Calculated properties

| compound | symmetry | system | functional | remark | result |
|---|---|---|---|---|---|
| W | Pm-3n | migration of the palladium interstitial | optB86b-vdW on r2SCAN geometries | not checked against measurements; activation energies built on it missed their lab check | migration barrier (in all three dimensions) 0.42 eV |
| In-Ga-Zn oxide (amorphous, 4:1:1 metal atomic ratio) | - | O atom (bonded to 4 In at 2.16 to 2.41 Å), defect-free, quenched sample 5 | r2SCAN with semicore states | such values missed their lab check; a learned potential made the glass; the sign means little, as η is near 1 | quadrupole coupling C_Q of ¹⁷O 1.50 MHz |
| decomposition of chemisorbed or physisorbed CH3C(CH)OH to surface-bound CH3C(CH)O and H on Co/Si-terminated CoSi2(110) | - | - | r2SCAN+rVV10//rev-vdW-DF2 | the same calculation in rev-vdW-DF2 missed its lab check | activation barrier from the adsorbed reactant 0.49 eV |
| In-Ga-Zn oxide (amorphous, 1:3:6 metal atomic ratio) | - | Zn atom (bonded to 4 O; 3.69 Å from the defect) at an O vacancy with one H 2.9 Å away (charge -1; as H on metal; the missing O was bonded to 1 Ga and 3 Zn; the metals nearest to the vacant site are Zn at 1.7 Å, Ga at 1.7 Å, Zn at 1.7 Å, Zn at 2.6 Å and Zn at 2.9 Å) | r²SCAN | not checked against measurements; a learned potential made the glass; metals trap two of the electrons, and in HSE06 such forms are almost never as stable as charge +1; without the cell's charged background, about 0.2 eV higher per unit of positive charge; with the core hole its sign may differ | initial-state Zn 1s binding-energy shift (relative to its element's mean in the defect-free film) -0.34 eV; initial-state Zn 1s binding-energy shift (relative to the same atom without the defect) 0.05 eV |
| the aqueous cleavage of the Si-Cl bond of Si(SiH3)3-Cl (a cluster model of silicon after a halogen's etch) by HF2⁻ | - | 2 further explicit waters, etchant at 1 mol/L, associative path | DLPNO-CCSD(T)/CBS//B3LYP-D4 plus ωB97M-V/SMD solvation | this method missed its lab check; the change with temperature is unreliable; rough, as its top isn't a saddle | log10 of the Eyring rate per bond in s⁻¹ (80 °C, 1 mol/L of etchant) 8.3 |
| wurtzite AlN | P63mc | complex formed by aluminum-site boron and aluminum-site gallium (B_Al–Ga_Al), charge +1, spin 1/2, about C1 symmetry, nucleus: Ga with 4 N at 1.93 to 2.04 Å, part of the defect, 3.74 Å from the atom with the most spin | r2SCAN on HSE06 geometries | the isotropic part lacks core polarization; in a test radical the isotropic part was over 25% off the all-electron value | isotropic ⁶⁹Ga hyperfine coupling a -1.38 MHz; axial ⁶⁹Ga hyperfine coupling b (A∥ = a + 2b) 0.34 MHz |
| a free-standing (211) film of 5 cation layers cut from antipolar orthorhombic (Pbca) Hf0.5Zr0.5O2 | - | indexed on a 10.0 × 5.2 × 5.1 Å cell, Hf and Zr in alternate planes, with 3 HF taken up on each face per 90 Å² cell | r2SCAN+rVV10 | not checked against measurements; sensitive to the arrangement of H; the k-mesh can miss a band edge | electron affinity (from the bulk band edge, face with the higher vacuum level) 3.45 eV; electron affinity (from the bulk band edge, face with the lower vacuum level) 2.76 eV |
| IrO2 | P42/mnm | iridium-site yttrium (Y_Ir) | PBEsol on r2SCAN geometries | not checked against measurements | solution energy (against bulk Y and bulk Ir) -5.54 eV |
| diffusion of the pair of substitutional As and a vacancy on Si sites along the coincidence interface of tetragonal MoSi2(110) with Ta-terminated WC-type TaN(0001) | - | matched at 4:9 surface cells, rotated by 0.1°, TaN strained by 2.8% and 2.5% | r²SCAN | this method missed its lab check; an idealized interface | segregation energy from the same defect in bulk MoSi2 (negative if bound) -1.39 eV |
| Au | Fm-3m | interstitial F, most stable site, F next to 4 Au | r²SCAN | - | vibrational energy ħω of F in the fixed host (lowest of three modes) 34 meV; vibrational energy ħω of F in the fixed host (middle of three modes) 34 meV; vibrational energy ħω of F in the fixed host (highest of three modes) 34 meV |
| aqueous conversion of [Zr(C4H3O6)(OH)2(H2O)2]⁻ (distorted pentagonal bipyramidal, singlet, ligand bound by 1 alcohol O, 1 alcohol OH and 1 carboxyl O, protonated at coordinated alcohol O) to [Zr(C4H3O6)(OH)2(H2O)]⁻ (octahedral, singlet, ligand bound by 1 alcohol O and 2 carboxyl O, protonated at alcohol O) | - | balanced by liquid water; ligand, in any protonation state: L-tartrate | r2SCAN-D4/SMD//B3LYP-D4 with no outer waters | not checked against measurements | standard Gibbs energy change at 25 °C -13.9 kJ/mol |
| 4H-SiC slab with SiO2-covered polar surfaces | - | Si atom (bonded to 4 C at 1.91 to 2.01 Å; 2.8 Å from the defect's centre; 1.1 Å into the 4H-SiC from the interface at the C face (000-1) of 4H-SiC) at an O vacancy (charge 0; 0.7 Å into the amorphous SiO2 from the interface at the C face (000-1) of 4H-SiC) in a stack | r2SCAN ΔSCF on HSE06 geometries | atoms' shifts narrowly missed their lab check; one small model of the interface; the frozen core made Si's shifts 12% too large in test molecules | core-level Si 2p binding-energy shift (relative to the same atom without the defect) 0.38 eV |